Q: What does RPBE give for a Ge1 N1 Zr3(130) slab [Cmcm]?
A: The energy of hydrogen adsorption with the revised Perdew–Burke–Ernzerhof (RPBE) functional is -1.287 eV.

Q: What does RPBE give for the (0001) surface of Hf3ZrC2 [R-3m] (slab: large)?
A: The energy of hydrogen adsorption with the revised Perdew–Burke–Ernzerhof (RPBE) functional is -1.24 eV.

Q: What does RPBE give for a Ge2 Ru1 Tb2(010) slab [C2/m]?
A: The energy of hydrogen adsorption with the revised Perdew–Burke–Ernzerhof (RPBE) functional is -0.96 eV.

Task: estimate the RPBE result for the (110) surface of ZrTi2Ge [P42/n] (slab: large).
Answer: energy of hydrogen adsorption with the revised Perdew–Burke–Ernzerhof (RPBE) functional -0.80 eV, energy of nitrogen adsorption with the revised Perdew–Burke–Ernzerhof (RPBE) functional -1.75 eV and hydrogen adsorption energy minus nitrogen adsorption energy calculated with the RPBE functional 0.945 eV

Task: estimate the RPBE result for an ordered Hg₀.₅Zn₀.₅Se(112̄0) slab [R3m] (remark: relaxed again to a volume 10% larger than its try's).
Answer: energy of hydrogen adsorption with the revised Perdew–Burke–Ernzerhof (RPBE) functional 0.85 eV

Task: estimate the RPBE result for Sb3 Sc4 Te1 [Cmmm].
Answer: energy of hydrogen adsorption with the revised Perdew–Burke–Ernzerhof (RPBE) functional 0.48 eV, ΔE_OH* (RPBE) -0.97 eV and difference in adsorption energy (H minus OH) calculated with the RPBE functional 1.45 eV

Q: What does RPBE give for MgPdAu4 [C2/m]?
A: The energy of hydrogen adsorption with the revised Perdew–Burke–Ernzerhof (RPBE) functional is 0.096 eV, the ΔE_CO* (RPBE) is -0.71 eV and the difference in adsorption energy (H minus CO) calculated with the RPBE functional is 0.81 eV.

Task: estimate the RPBE result for an ordered CdTe₀.₂₅S₀.₇₅(112̄0) slab [R3m] (remark: relaxed again to a volume 9% larger than its try's).
Answer: energy of hydrogen adsorption with the revised Perdew–Burke–Ernzerhof (RPBE) functional 0.94 eV

Q: What does RPBE give for Mg5GaSn [P4/mmm]?
A: The energy of hydrogen adsorption with the revised Perdew–Burke–Ernzerhof (RPBE) functional is -0.10 eV.

Q: What does RPBE give for the (100) surface of Zr2N [I41/amd]?
A: The energy of hydrogen adsorption with the revised Perdew–Burke–Ernzerhof (RPBE) functional is -0.73 eV, the ΔE_OH* (RPBE) is -1.978 eV and the difference in adsorption energy (H minus OH) calculated with the RPBE functional is 1.25 eV.

Q: What does RPBE give for a Bi5 S2 Se5(001) slab [C2/m] (remark: relaxed again to a c axis 8% longer than its try's)?
A: The energy of hydrogen adsorption with the revised Perdew–Burke–Ernzerhof (RPBE) functional is 0.40 eV, the ΔE_OH* (RPBE) is 0.14 eV and the difference in adsorption energy (H minus OH) calculated with the RPBE functional is 0.27 eV.

Task: estimate the RPBE result for an As1 Nb3 Te3(101̄0) slab [P6₃/m].
Answer: energy of hydrogen adsorption with the revised Perdew–Burke–Ernzerhof (RPBE) functional -0.54 eV, energy of nitrogen adsorption with the revised Perdew–Burke–Ernzerhof (RPBE) functional -0.59 eV and hydrogen adsorption energy minus nitrogen adsorption energy calculated with the RPBE functional 0.05 eV